Calculated properties

tetragonal FeYAsS (P4/nmm, tetragonal), ferromagnetic | WC | net moment: 0.45 μB per atom
WTiSe₃Te, free-standing 2D crystal, -1.5% in-plane biaxial strain | DFT (PBE) | mean distance to the nearest neighbour: 2.577 Å | height between the outermost atoms: 3.562 Å | shortest distance from W to its first shell of neighbours: 2.549 Å | longest distance from W to its first shell of neighbours: 2.730 Å
tetragonal Rb₃MnF₅ (P4/mbm, tetragonal) | r2SCAN meta-GGA | largest spin moment on one atom: 4.520 μB
trigonal Si₃C₂Ge (P3m1, trigonal), P = 15 GPa | r2SCAN meta-GGA | density of states within about 0.4 eV of the Fermi level: 0.156 states/eV per atom